DFT results

compound & space group & case & functional & remark & result \\
\hline
α-cristobalite SiO$_2$(101) slab with single (Q3) silanols at a coverage of 4.9 nm⁻² & - & C atom (in C3H9NSi; bonded to 3 H and N; one of 2 alike) of the adsorbed product of the step O-SiMe2(NMe2)* + H → O-SiMe(NMe2)* + CH4 (earlier: SiMe2(NMe2)2 binds at O-H and loses NMe2 as HNMe2), adsorbate coverage of 0.61 per nm² & PBEsol ΔSCF on r2SCAN+rVV10 geometries & its lab check passed, but had no case like this; the product may have lower forms & core-level C 1s binding energy (from the vacuum level of the adsorbate-free surface, calibrated to one measured line) 291.17 eV \\
SnNb3S6 & P63/mcm & r2SCAN structure & DFT (PBEsol) & - & product ρλ of resistivity and mean free path (constant mean free path, along a) 25.5 ×10⁻¹⁶ Ω m²; product ρλ of resistivity and mean free path (constant mean free path, along c) 453 ×10⁻¹⁶ Ω m²; product ρλ of resistivity and mean free path (constant mean free path, from the conductivity's mean over directions) 37.2 ×10⁻¹⁶ Ω m² \\